{"formula": "AgCuHgPbSe4", "sg": "No. 82", "xc": "optB86b-vdW", "remark": "doubtful: it includes the strain energy of another functional's geometry", "energy of formation [eV/atom]": -0.13}
{"formula": "Cd4ZnSe2Te3", "sg": "No. 44", "xc": "r²SCAN", "energy of formation [eV/atom]": -0.63}
{"formula": "magnesium zirconium gold germanide (Mg2ZrAu4Ge)", "sg": "No. 123", "xc": "HSE06", "energy of formation [eV/atom]": -0.38}
{"formula": "In3N2As", "sg": "No. 186", "xc": "HSE06", "remark": "doubtful: it includes the strain energy of another functional's geometry", "energy of formation [eV/atom]": 0.12}
{"formula": "CuIn3P2S2", "sg": "No. 115", "xc": "PET-OMat-S (machine-learned potential)", "energy of formation [eV/atom]": -0.35}
{"formula": "AuCu2PSe4", "sg": "No. 121", "xc": "PBEsol", "energy of formation [eV/atom]": -0.07}
{"formula": "lanthanum zirconium tantalum germanide (La2ZrTaGe2)", "sg": "No. 71", "xc": "PBEsol", "energy of formation [eV/atom]": -0.59}
{"formula": "TaPt", "sg": "P4/nmm", "xc": "MS-B86bl", "energy of formation [eV/atom]": -0.64}
{"formula": "Ga2PSb", "sg": "No. 8", "xc": "SCAN+rVV10", "energy of formation [eV/atom]": -0.24}
{"formula": "AlSnGe2C3N", "sg": "No. 6", "xc": "RPA@r²SCAN", "energy of formation [eV/atom]": 0.07}
{"formula": "intermetallic Sc4RuAg3", "sg": "No. 123", "xc": "PBEsol", "energy of formation [eV/atom]": -0.40}
{"formula": "CdHg2STe2", "sg": "No. 156", "xc": "PBEsol", "energy of formation [eV/atom]": -0.25}
{"formula": "PtFe2", "sg": "Fm-3m", "xc": "TM", "energy of formation [eV/atom]": 0.54}
{"formula": "SrGaB2O6", "sg": "No. 148", "xc": "SevenNet-0 (machine-learned potential)", "energy of formation [eV/atom]": -2.32}
{"formula": "TiSiO4", "sg": "No. 20", "xc": "WC", "remark": "doubtful: it includes the strain energy of another functional's geometry", "energy of formation [eV/atom]": -2.88}
{"formula": "Sr4Au2N", "sg": "I4/mmm", "xc": "PBEsol", "energy of formation [eV/atom]": -0.60}
{"formula": "TaWSi2C4", "sg": "No. 156", "xc": "r²SCAN+SOC", "energy of formation [eV/atom]": 0.03}
{"formula": "scandium niobium gallium carbide (Sc2NbGaC)", "sg": "No. 123", "xc": "BEEF-vdW", "energy of formation [eV/atom]": -0.52}
{"formula": "Ta2Co3Ru3", "sg": "Fmmm", "xc": "PBEsol", "energy of formation [eV/atom]": -0.20}
{"formula": "Y3SeS2", "sg": "P-3m1", "xc": "optB88-vdW", "energy of formation [eV/atom]": -2.13}
{"formula": "Ga7As5Sb2", "sg": "No. 119", "xc": "LDA", "remark": "doubtful: it includes the strain energy of another functional's geometry", "energy of formation [eV/atom]": -0.25}
{"formula": "intermetallic Zr6RhSn", "sg": "No. 200", "xc": "HSE06", "energy of formation [eV/atom]": -0.37}
{"formula": "barium sulfide (BaS2)", "sg": "No. 71", "xc": "SevenNet-l3i5 (machine-learned potential)", "energy of formation [eV/atom]": -1.44}
{"formula": "beryllium cadmium zinc telluride (Be3CdZn2Te6)", "sg": "No. 156", "xc": "r²SCAN", "energy of formation [eV/atom]": -0.45}
{"formula": "TiNb2Ga", "sg": "P42/mmc", "xc": "MACE-MPA-0 (machine-learned potential)", "energy of formation [eV/atom]": -0.25}
{"formula": "Pb2SbI", "sg": "No. 166", "xc": "r²SCAN", "energy of formation [eV/atom]": -0.42}
{"formula": "MgCd5", "sg": "P-62m", "xc": "SevenNet-l3i5 (machine-learned potential)", "energy of formation [eV/atom]": -0.04}
{"formula": "Ba3HfZr2O9", "sg": "P-3m1", "xc": "HSE06", "energy of formation [eV/atom]": -3.43}
{"formula": "intermetallic SrScAu2Ga2", "sg": "No. 164", "xc": "PBEsol", "energy of formation [eV/atom]": -0.77}
{"formula": "K3SbTe4", "sg": "No. 217", "xc": "PBEsol", "energy of formation [eV/atom]": -0.62}
{"formula": "Ba2Sb2O7", "sg": "No. 74", "xc": "SevenNet-l3i5 (machine-learned potential)", "energy of formation [eV/atom]": -2.03}
{"formula": "BSF", "sg": "No. 11", "xc": "LDA", "energy of formation [eV/atom]": -1.56}